Calculated properties

Si, complex of a substitutional Zn impurity and an interstitial F atom, charge 0, spin 1/2, about Cs symmetry, nucleus: Si with 4 Si at 2.36 Å, 3.7 Å from the atom with the most spin, mean of 2 alike by DD-PBE0 on HSE06 geometries => Voronoi spin population of the atom 0.026 electrons